Calculated properties

Q: What does r²SCAN+rVV10 give for the reaction O-H* + Cu(hfac)2 → O-Cu(hfac)* + Hhfac (first ligand exchange) on hydroxylated (0001) surface of α-Al₂O₃ with a bridging OH density of 15.3 nm⁻² (1.37 nm² cell)?
A: The length of the newly formed Cu-O bond in the product is 1.87 angstrom.

Q: What does CCSD(T)//ωB97X-D3(BJ) give for the gas-phase dissociation SnH3(NHtBu) → SnH3 + NHtBu (remark: not checked against measurements)?
A: The 0 K bond dissociation energy is 2.96 eV.